Calculated properties

| Compound | Space group | Theory | Colour CIELAB (L*) | Colour CIELAB (a*) | Colour CIELAB (b*) | Colour CIELAB (C*) |
|---|---|---|---|---|---|---|
| Ba4Mg3Au | #123 | r2SCAN | 76 | -5 | 0.00 | 5 |
| Ni2IrSn4 | R-3m | r2SCAN | 77 | -1 | -1 | 1 |
| Mg3CuGa2 | #72 | r2SCAN | 88 | -3 | -3 | 5 |
| LaScZn2In2 | #156 | r2SCAN | 78 | -1 | 3 | 3 |
| HfRuZn11 | #12 | r2SCAN | 79 | 2 | 2 | 2 |
| MgRuIr2Ga4 | R-3m | r2SCAN | 78 | 3 | 5 | 6 |
| Au5Zn2Al | #55 | r2SCAN | 88 | 0.00 | 2 | 2 |
| Mg4PdSn3 | #123 | r2SCAN | 92 | -1 | 12 | 12 |
| Ca4HfTa3N8 | #166 | r2SCAN | 47 | 8 | -13 | 15 |
| La3MgPd2 | P4/mmm | r2SCAN | 76 | -4 | 1 | 5 |
| ε-Au3In | - | r2SCAN | 83 | 1 | -1 | 1 |
| Pt7Ge2Sb | I4/mmm | r2SCAN | 81 | 2 | 5 | 5 |
| Pt5SiSb | #123 | r2SCAN | 81 | -1 | -1 | 1 |
| CaYPtGa | Amm2 | r2SCAN | 78 | 4 | 8 | 9 |
| Zr3BBi | #63 | r2SCAN | 74 | 3 | 2 | 4 |
| NiPdAl2 | #123 | r2SCAN | 63 | 12 | -9 | 15 |
| TiNb4Mo | P-3m1 | r2SCAN | 79 | 1 | 0.00 | 1 |
| Cu4AgBi | F-43m | r2SCAN | 83 | 2 | 6 | 6 |
| Sn4SbP2 | #166 | r2SCAN+rVV10 | 90 | 0.00 | -2 | 2 |
| Ta2Ru3 | #139 | r2SCAN | 79 | 0.00 | 1 | 1 |
| ScAg2Si2 | I4/mmm | r2SCAN | 77 | -1 | 5 | 5 |
| Rh2Se3 | #167 | r2SCAN | 77 | -3 | 0.00 | 3 |
| InSn4S5 | #87 | r2SCAN | 76 | 0.00 | -1 | 1 |
| NbRhZn2 | Pmmn | r2SCAN | 79 | 1 | 7 | 7 |